simple cubic elemental antimony by WC+SOC => Fermi-surface average of vF 14.98 10⁵ m/s
fluorite-type CuAl₂, -2% equibiaxial strain in (001) by r2SCAN => lowest Γ-point phonon frequency excluding acoustic modes (imaginary reported as negative) 271.0 cm^-1
Sn₂NiAg₅ (space group Pmm2) by WC (remark: doubtful: it includes the strain energy of another functional's geometry) => formation energy from the elements 0.01 eV/atom
SnHgAg₂ (space group F-43m) by PBE => average DOS within approximately ±0.2 eV of the Fermi level 0.405 states/eV per atom, Fermi-surface average of vF 9.961 10⁵ m/s
ZrHf₅CN₅ (space group Cm) by r2SCAN => cell length a 16.75 Å, lattice parameter b 3.220 Å, unit-cell parameter c 5.585 Å, ρ_calc 12.46 g/cc, average nearest-neighbor distance ⟨dNN⟩ 2.252 Å, β angle of the conventional unit cell 109.5 deg
PdNi4Si10 (space group Immm) by PET-OMat-S (machine-learned potential) => lowest Γ-point phonon frequency excluding acoustic modes (imaginary reported as negative) 73.36 cm^-1
molybdenum monoboride (space group I4₁/amd), -0.8% equibiaxial strain in (001) by PET-OMAD-S (machine-learned potential) => strain energy per atom 2.134 meV atom⁻¹, direction-averaged in-plane stress σip (positive for tension) -4.258 GPa
Ba2SrTi3O9 (space group Amm2), -1% biaxial strain in the (001) plane by SevenNet-l3i5 (machine-learned potential) => V/N 13.0 Å³/atom
Sn₃WS₈ (space group Imm2) by PBE+D3(BJ) => average DOS within approximately ±0.4 eV of the Fermi level 0.223 states/eV per atom
ordered Hf₀.₂₅Zr₀.₇₅O₂ (space group Cmmm) by PBE => computed band gap Eg 3.49 eV
Ni2GeSi (space group P21/m), -2% uniaxial strain along [010] by PBE => V/N 13.0 Å³/atom
Zn₄MgCaAs₄ (space group P2/m), applied [100]–[010] shear of +0.75% by PBEsol (remark: without LO-TO splitting) => maximum zone-center phonon frequency (no LO-TO splitting) 232 cm^-1
Co2PtNi (space group Pmmm) by PET-OMat-S (machine-learned potential) => formation energy from the elements -0.05 eV/atom
ScGaO3 (space group R32) by PBEsol => lowest Γ-point phonon frequency excluding acoustic modes (imaginary reported as negative) 171.9 cm^-1
PbInS (space group R-3m) by LDA => V/N 27.1 Å³/atom
SrBaOS (space group R3m) by SevenNet-l3i5+D3(BJ) (machine-learned potential) => GH 30.76 GPa, VRH-averaged elastic modulus E 78.27 GPa, c11 89.93 GPa, c12 41.72 GPa, c13 38.57 GPa, c33 97.60 GPa